Simulation summary

Q: What does r²SCAN with spin–orbit coupling give for P2Br4 (P-1)?
A: The valence-band spin splitting is 0.00 meV, the spin-splitting parameter α of the valence band is 0.00 eV Å, the spin-orbit-induced spin splitting in the conduction band is 0.00 meV and the k-linear conduction-band spin-splitting coefficient is 0.00 eV Å.

Q: What does r²SCAN with spin–orbit coupling give for Sr3(SeO3)2I2 (#5)?
A: The valence-band spin splitting is 0.00 meV, the spin-splitting parameter α of the valence band is 0.06 eV Å and the spin-orbit-induced spin splitting in the conduction band is 14 meV.

Task: estimate the r²SCAN with spin–orbit coupling result for TaAsO4 (#12).
Answer: valence-band spin splitting 0.00 meV, spin-splitting parameter α of the valence band 0.00 eV Å, spin-orbit-induced spin splitting in the conduction band 0.00 meV and k-linear conduction-band spin-splitting coefficient 0.00 eV Å

Task: estimate the r²SCAN with spin–orbit coupling result for Al2Si2O5(OH)4 (#9).
Answer: valence-band spin splitting 0.00 meV and spin-orbit-induced spin splitting in the conduction band 0.00 meV

Task: estimate the r²SCAN with spin–orbit coupling result for Sr3Ga2O5Cl2 (#19).
Answer: valence-band spin splitting 0.00 meV and spin-orbit-induced spin splitting in the conduction band 0.00 meV

Task: estimate the r²SCAN with spin–orbit coupling result for TlH5P2O8 (C2/c).
Answer: valence-band spin splitting 0.00 meV, spin-splitting parameter α of the valence band 0.00 eV Å, spin-orbit-induced spin splitting in the conduction band 0.00 meV and k-linear conduction-band spin-splitting coefficient 0.00 eV Å

Q: What does r²SCAN with spin–orbit coupling give for TlInGa2I4 (#10)?
A: The valence-band spin splitting is 0.00 meV, the spin-splitting parameter α of the valence band is 0.00 eV Å, the spin-orbit-induced spin splitting in the conduction band is 0.00 meV and the k-linear conduction-band spin-splitting coefficient is 0.00 eV Å.

Q: What does r²SCAN with spin–orbit coupling give for K2Li(NH2)3 (#84)?
A: The valence-band spin splitting is 0.00 meV, the spin-splitting parameter α of the valence band is 0.00 eV Å, the spin-orbit-induced spin splitting in the conduction band is 0.00 meV and the k-linear conduction-band spin-splitting coefficient is 0.00 eV Å.